Calculated properties

Compound; Symmetry; Case; Theory; Calculated band gap [eV]; experiment
AlAg2Mn2S6(010) surface; C2/m; d_slab = 5.1 Å; HSE06; 0.00; -
Ag2BaGeS4; I222; -; HSE12; 2.01; Ag2BaGeS4 (tetragonal, I-42m): band gap = 2.02 eV
KCN; Pmmn; -; N12-SX; 7.03; -
AuSr6Ba2(111) surface; Fm-3m; d_slab = 21.1 Å; HSE06; 0.00; -
Al5CoMn4(110) surface; P4/mmm; d_slab = 3.9 Å; r²SCAN; 0.00; -
TaInOBr4; C2; 2D slab, layer number N = 1; TASK; 1.70; -
WAs2 (tungsten diarsenide); Cmc21; (010) facet, d_slab = 11.7 Å; rev-vdW-DF2; 0.00; -
Ni3Pt5Co2(100) surface; C2/m; d_slab = 8.1 Å; PBEsol; 0.00; -